Relaxed structures from a DFT study of the reaction Co(Me-amd)2* → Co(CH3NC(CH3)NCH2)(Me-amd)* + H* on Co/Si-terminated CoSi(100) precovered with 2.6 Me-amd per nm²

They can include metastable forms and reference structures, such as a clean host or a free molecule. Learned potentials proposed many of the starting structures, and made any amorphous part.

A slab (C16Co64H36N8Si64), relaxed in rev-vdW-DF2 with the first 64 atoms held:
188
Lattice="12.4992 0 0 0 12.4992 0 0 0 30" pbc="T T F"
Co 0 2.219 6
Co 6.25 2.219 6
Co 3.125 5.344 6
Co 9.374 5.344 6
Co 0 8.469 6
Co 6.25 8.469 6
Co 3.125 11.594 6
Co 9.374 11.594 6
Si 0.983 0 6.055
Si 7.232 0 6.055
Si 4.107 3.125 6.055
Si 10.357 3.125 6.055
Si 0.983 6.25 6.055
Si 7.232 6.25 6.055
Si 4.107 9.374 6.055
Si 10.357 9.374 6.055
Si 4.687 0.58 6.874
Si 10.937 0.58 6.874
Co 2.468 1.562 6.929
Co 8.718 1.562 6.929
Si 1.562 3.704 6.874
Si 7.812 3.704 6.874
Co 5.593 4.687 6.929
Co 11.842 4.687 6.929
Si 4.687 6.829 6.874
Si 10.937 6.829 6.874
Co 2.468 7.812 6.929
Co 8.718 7.812 6.929
Si 1.562 9.954 6.874
Si 7.812 9.954 6.874
Co 5.593 10.937 6.929
Co 11.842 10.937 6.929
Co 4.687 2.468 8.21
Co 10.937 2.468 8.21
Co 1.562 5.593 8.21
Co 7.812 5.593 8.21
Co 4.687 8.718 8.21
Co 10.937 8.718 8.21
Co 1.562 11.842 8.21
Co 7.812 11.842 8.21
Si 0.58 1.562 8.264
Si 6.829 1.562 8.264
Si 3.704 4.687 8.264
Si 9.954 4.687 8.264
Si 0.58 7.812 8.264
Si 6.829 7.812 8.264
Si 3.704 10.937 8.264
Si 9.954 10.937 8.264
Co 5.344 0 9.139
Co 11.594 0 9.139
Si 3.125 0.983 9.084
Si 9.374 0.983 9.084
Co 2.219 3.125 9.139
Co 8.469 3.125 9.139
Si 0 4.107 9.084
Si 6.25 4.107 9.084
Co 5.344 6.25 9.139
Co 11.594 6.25 9.139
Si 3.125 7.232 9.084
Si 9.374 7.232 9.084
Co 2.219 9.374 9.139
Co 8.469 9.374 9.139
Si 0 10.357 9.084
Si 6.25 10.357 9.084
Co 0.003 2.24 10.441
Co 6.265 2.231 10.427
Co 3.148 5.351 10.43
Co 9.383 5.351 10.378
Co 0.016 8.466 10.425
Co 6.251 8.452 10.422
Co 3.135 11.598 10.426
Co 9.386 11.586 10.419
Si 0.989 0.014 10.485
Si 4.114 3.13 10.502
Si 10.345 3.171 10.543
Si 7.223 6.209 10.523
Si 0.999 6.257 10.485
Si 4.1 9.352 10.491
Si 10.362 9.356 10.482
Si 7.227 12.487 10.483
Si 4.696 0.561 11.294
Si 10.939 0.584 11.293
Co 8.734 1.504 11.298
Co 2.475 1.564 11.342
Si 1.604 3.697 11.328
Si 7.845 3.698 11.288
Co 11.879 4.708 11.302
Si 4.693 6.796 11.344
Si 10.934 6.774 11.345
Co 8.723 7.748 11.296
Si 1.582 9.946 11.323
Si 7.825 9.919 11.286
Co 5.605 10.88 11.301
Co 11.846 10.918 11.285
Co 5.613 4.66 11.375
Co 2.477 7.801 11.358
Co 4.708 2.447 12.608
Co 10.98 2.516 12.648
Co 1.621 5.609 12.601
Co 4.697 8.71 12.609
Co 10.983 8.724 12.595
Co 7.863 11.823 12.586
Co 1.593 11.887 12.596
Co 7.896 5.527 12.67
Si 0.601 1.538 12.824
Si 6.825 1.541 12.836
Si 0.615 7.778 12.81
Si 6.837 7.763 12.783
Si 3.692 10.916 12.79
Si 9.983 10.895 12.849
Si 3.718 4.637 12.868
Co 8.481 3.01 13.311
Si 9.474 0.894 13.432
Si 0.06 4.092 13.373
Si 9.437 7.161 13.405
Co 8.465 9.278 13.395
Si 6.357 10.241 13.426
Si 0.059 10.341 13.396
Co 5.391 12.369 13.357
Co 11.578 12.451 13.397
Co 5.401 6.155 13.495
Co 2.189 9.315 13.534
Si 3.257 0.928 13.571
Co 2.154 3.005 13.598
Si 6.321 4.004 13.625
Co 11.596 6.178 13.565
Si 9.981 4.604 13.746
Si 3.21 7.188 13.662
H 5.255 12.479 15.33
N 3.305 0.785 15.409
N 5.82 6.258 15.395
H 5.971 1.916 15.489
N 1.929 2.62 15.54
N 6.122 3.975 15.467
H 3.078 5.005 15.495
N 11.462 6.404 15.502
N 2.877 7.086 15.493
H 0.132 8.129 15.473
H 5.406 8.305 15.473
N 2.25 9.311 15.479
H 8.965 2.824 15.61
N 10.087 4.571 15.605
H 1.716 11.332 15.596
H 0.618 4.236 15.837
H 4.029 11.346 15.959
C 4.323 12.406 15.958
C 2.528 1.602 16.148
C 6.104 5.174 16.098
C 5.945 7.55 16.06
C 11.907 7.64 16.129
H 7.003 7.873 16.111
H 12.422 2.645 16.23
C 6.036 2.734 16.217
C 10.739 5.572 16.234
C 2.93 5.822 16.215
C 2.553 8.215 16.161
C 1.714 10.441 16.233
C 0.842 3.26 16.284
C 9.463 3.486 16.343
H 11.062 8.341 16.272
H 0.663 10.252 16.53
H 1.98 5.639 16.741
H 5.126 2.71 16.843
H 6.914 2.538 16.858
H 10.203 2.872 16.889
H 3.752 5.778 16.947
H 4.642 0.209 16.967
H 8.697 3.837 17.049
H 5.533 7.543 17.084
H 12.382 7.46 17.108
H 2.288 10.66 17.149
H 1.087 3.427 17.347
C 2.291 1.295 17.606
C 6.44 5.262 17.567
C 10.609 5.76 17.724
H 7.311 5.92 17.714
C 2.554 8.232 17.671
H 1.223 1.074 17.77
H 2.863 0.421 17.934
H 10.096 6.711 17.945
H 6.669 4.281 17.995
H 3.321 8.939 18.031
H 5.612 5.697 18.148
H 2.773 7.252 18.102
H 1.589 8.577 18.07
H 10.045 4.948 18.193
H 11.598 5.811 18.204
H 2.551 2.146 18.254
